DFT results

According to transition-state theory on optB88-vdW//r2SCAN+rVV10, the reaction [C4H7O]* + Mo(cht)(CO)3 → [C4H7O]Mo(cht)(CO)2* + CO (Mo(cht)(CO)3 = tricarbonyl(cycloheptatriene)molybdenum) at a full inhibitor layer of butanal (bound by butanal → C4H7O* + ½ H2; 5.6 per nm²) on bare TiN(100) slab (in-plane cell area 1.78 nm², pressure of the gas 10 Pa) (remark: not checked against measurements; a spectator ligand has slipped on or left its metal; its electronic state is in doubt; with estimated vibrations) has an Arrhenius activation energy of the surface reaction starting from the adsorbed state at 250 °C of 3.04 eV and a lg(k/s⁻¹) for the reaction starting from the adsorbed state, 250 °C of -18.5. According to transition-state theory on rev-vdW-DF2//r2SCAN+rVV10, the reaction [C4H10O2Si]H* + HfCp(NMe2)3 → [C4H10O2Si]Hf(C5H5)(NMe2)2* + HNMe2 (HfCp(NMe2)3 = (cyclopentadienyl)tris(dimethylamido)hafnium) at a full inhibitor layer of butyltrihydroxysilane (bound by Si(nBu)(OH)3 + H* → SiC4H11O2* + H2O; 2.8 per nm²) on a-SiO2 slab with 4.1 surface OH per nm² (in-plane cell area 1.45 nm², pressure of the gas 10 Pa) (remark: not checked against measurements; from a constrained structure, not a true saddle; one patch of a glass that a learned potential made; the slab has a lower form; the true top may be higher; with estimated vibrations) has an Arrhenius activation energy of the surface reaction starting from the adsorbed state at 250 °C of 0.73 eV, a lg(k/s⁻¹) for the reaction starting from the adsorbed state, 250 °C of 3.2, a log10 of the back-reaction rate constant in s⁻¹ at 250 °C of 0.3 and a log10 of the reactive sticking coefficient at 250 °C of -8.5.